Computed values

Task: estimate the SG4 result for Ni<sub>2</sub>In<sub>3</sub> (P-3m1, no. 164) (-1.2% uniaxial strain along [0001]).
Answer: density of states within about 0.2 eV of the Fermi level 0.343 states/eV per atom and uniaxial stress, positive in tension -2.259 GPa